First-principles data

At the r²SCAN level, Sr₂Ni₆Sn (C2/m, no. 12) shows an atomic volume of 16.8 Å³/atom.

At the HSE level, RuRh4 (C2/m) shows an atomic volume of 13.4 Å³/atom.

According to r²SCAN, CrMo₂Au₁₂ (I4/m, no. 87) has an atomic volume of 17.2 Å³/atom.

At the r2SCAN+D3(BJ)-ATM level, K2HOBr (P21/m) shows an atomic volume of 22.4 Å³/atom.

At the r²SCAN level, TaPd₆Zn (P4/mmm, no. 123) shows an atomic volume of 14.9 Å³/atom.

At the SOGGA11 level, LaYZn₄Ga₄ (Cmmm, no. 65) shows an atomic volume of 20.1 Å³/atom.

According to PET-OMat-S (machine-learned potential), GaAl4N5 (I4/m) has an atomic volume of 8.7 Å³/atom.

At the PET-OMat-S (machine-learned potential) level, HfZr2N (R-3m) shows an atomic volume of 18.0 Å³/atom.

According to MACE-MPA-0+D3(BJ) (machine-learned potential), Rb₂TlAs (Amm2, no. 38) has an atomic volume of 38.1 Å³/atom.

According to GGA-PBEsol, LiAuH₂ (R-3m, no. 166) has an atomic volume of 10.1 Å³/atom.

At the GGA-PBEsol level, Sc2ZrO (P63/mmc) shows an atomic volume of 16.8 Å³/atom.

At the GGA-PBEsol level, NbV4Ru (Amm2) shows an atomic volume of 13.7 Å³/atom.

According to PET-OMat-S (machine-learned potential), Hf₃Se (Cmcm, no. 63) has an atomic volume of 20.2 Å³/atom.

According to r²SCAN, Ga2GeO (Fdd2) has an atomic volume of 17.0 Å³/atom.

At the GGA-PBEsol level, Zr3Co4Si4 (Immm) shows an atomic volume of 13.8 Å³/atom.

According to GGA-PBEsol, Ca₅N₂Se₂ (C2/m, no. 12) has an atomic volume of 21.2 Å³/atom.